Calculated properties

Within PET-MAD-S 1.6 (machine-learned potential), SrH2F4 in Fddd, no. 70 is found to have a bulk modulus K of 50 GPa.
BaAl2SnO6 in P4/mmm, no. 123 was studied in SevenNet-0 (machine-learned potential), where its bulk modulus K equals 171 GPa.